* Sn6RhCa2 (Amm2): r2SCAN spectral width of the hyperbolic regime 0.00 eV, mean interband ε″ (800–2500 nm) 36
* Ga8Zn2Cu (P4/mmm): r2SCAN spectral width of the hyperbolic regime 0.00 eV, mean interband ε″ (800–2500 nm) 89
* CuCa (R-3m): r²SCAN+rVV10 spectral width of the hyperbolic regime 0.00 eV, mean interband ε″ (800–2500 nm) 25
* In3Ag4Ca2 (P-3m1): r2SCAN spectral width of the hyperbolic regime 0.00 eV, mean interband ε″ (800–2500 nm) 46
* Y2MgAu3Ga4 (P-4m2): r2SCAN spectral width of the hyperbolic regime 0.00 eV, mean interband ε″ (800–2500 nm) 28
* La4HfN5 (I4): r2SCAN spectral width of the hyperbolic regime 0.00 eV, mean interband ε″ (800–2500 nm) 2.8
* Ca2Y2Rh3 (R-3m): r2SCAN spectral width of the hyperbolic regime 0.00 eV, mean interband ε″ (800–2500 nm) 46
* AlZnNi3Ca (P2/m): r2SCAN spectral width of the hyperbolic regime 0.00 eV, mean interband ε″ (800–2500 nm) 37
* Y5In2As (I4/mcm): r2SCAN spectral width of the hyperbolic regime 0.00 eV, mean interband ε″ (800–2500 nm) 27
* 6H perovskite Os2Ba3NaO9: r2SCAN spectral width of the hyperbolic regime 0.15 eV, mean interband ε″ (800–2500 nm) 1.5
* CuHf2Sb3 (P-4m2): r2SCAN spectral width of the hyperbolic regime 0.00 eV, mean interband ε″ (800–2500 nm) 25
* IrPtZn2 (P4/mmm): r2SCAN spectral width of the hyperbolic regime 0.00 eV, mean interband ε″ (800–2500 nm) 28
* La2IrPt4Ga3 (P-4m2): r2SCAN spectral width of the hyperbolic regime 0.00 eV, mean interband ε″ (800–2500 nm) 39
* Ga4In3Mg (C2/m): r2SCAN spectral width of the hyperbolic regime 0.00 eV, mean interband ε″ (800–2500 nm) 84
* Ag2Mg3La2 (C2/m): r2SCAN spectral width of the hyperbolic regime 0.00 eV, mean interband ε″ (800–2500 nm) 43
* Mg8IrAg2 (Immm): r2SCAN spectral width of the hyperbolic regime 0.00 eV, mean interband ε″ (800–2500 nm) 46
* Zn4Cu8Ba (I4/mmm): r2SCAN spectral width of the hyperbolic regime 0.00 eV, mean interband ε″ (800–2500 nm) 41
* Zn2Cu5Rh (Pbam): r2SCAN spectral width of the hyperbolic regime 0.00 eV, mean interband ε″ (800–2500 nm) 51
* Hf6RuRh5 (Cmmm): r2SCAN spectral width of the hyperbolic regime 0.00 eV, mean interband ε″ (800–2500 nm) 19
* ordered In0.5Ga0.5Sn2 (Immm): r2SCAN spectral width of the hyperbolic regime 0.00 eV, mean interband ε″ (800–2500 nm) 75
* Zn2PtCaGe (Imm2): r2SCAN spectral width of the hyperbolic regime 0.00 eV, mean interband ε″ (800–2500 nm) 31
* PdPtSb (P4/nmm): r2SCAN spectral width of the hyperbolic regime 0.00 eV, mean interband ε″ (800–2500 nm) 30
* Ni9Ga2Ge (P4/mmm): r2SCAN spectral width of the hyperbolic regime 0.00 eV, mean interband ε″ (800–2500 nm) 65
* Ti2O (dititanium monoxide) (Cmcm): r2SCAN spectral width of the hyperbolic regime 0.00 eV, mean interband ε″ (800–2500 nm) 33